First-principles data

Ge1 Si15 (Amm2, #38) ((010) plane strained biaxially by +0.5%) was studied in Tersoff (force field), where its mean atomic volume equals 20.3 Å^3/atom.